Compound, System, Functional, Remark, Result
reaction Mo(C6H6)(CO)3* → Mo(cyclo[CCHCHCHCHCH])(CO)3* + H* on Mo(110) precovered with 11.4 O per nm², 1.75 nm² cell, RPBE//rev-vdW-DF2, "this method puts whole depositions too far uphill; the layer rearranges into a higher form than its reference, and a lower one may exist; the layer has a lower arrangement that the search missed", ΔrE for separately adsorbed species -0.02 eV
clean ruthenium (0001) surface, "reaction Ru(dmbd)(CO)3 → Ru(dmbd)(CO)3* (between the inhibitors; Ru(dmbd)(CO)3 = tricarbonyl(2,3-dimethylbutadiene)ruthenium) at a full inhibitor layer of ethanol (bound by EtOH → C2H5O* + ½ H2; 5.7 per nm²), less one molecule per cell,, 1.57 nm² cell", optB88-vdW//r2SCAN+rVV10, "not checked against measurements; other bonds change too; the inhibitors move aside, over an unknown barrier", reaction energy from the separated reactants to the adsorbed products -1.59 eV
*MoO(NH)Cl → *MoO(HCl)N on β-Mo2N(001) (Mo/N termination), -, RPBE//rev-vdW-DF2, this method puts whole depositions too far uphill, ΔrE for separately adsorbed species 1.97 eV
clean AlAs(001) β2(2×4), "reaction 2 As (top layer) → As2(g) + a dimer vacancy (desorption of a group V dimer) at the two atoms of one dimer (bare As and bare As), the dimer is a top one, 2.57 nm² cell", ωB97M-V//r2SCAN+rVV10, not checked against measurements; for the first to leave a perfect terrace, reaction energy with products at infinite separation 4.26 eV
bare Cu(111), "reaction Ru(chd)(CO)3 → Ru(CO)3* + chd* (Ru(chd)(CO)3 = tricarbonyl(1,3-cyclohexadiene)ruthenium), 0.88 nm² cell", RPBE//r2SCAN+rVV10, not checked against measurements, "energy change from isolated reactants to adsorbed products, surface annealed 1.09 eV"
"reaction HN(CH3)2(a) → CH3NHCH2(a) + H(a) on δ-Ni2Si(100), Ni termination, b < a < c axis convention", -, optB88-vdW//rev-vdW-DF2, not checked against measurements, ΔrE for separately adsorbed species 0.62 eV
Rh(111) surface step *Rh(acac)2 + *O → *Rh(CH3C(O)CHC(CH2)O)(acac) + *OH, acac: acetylacetonate, RPBE//rev-vdW-DF2, this method puts whole depositions too far uphill, ΔrE for separately adsorbed species 0.01 eV
elementary step C2H6* + * → C2H5* + H* on Al3Ti(110) with Al termination, -, optB88-vdW//rev-vdW-DF2, not checked against measurements, ΔrE for separately adsorbed species 0.52 eV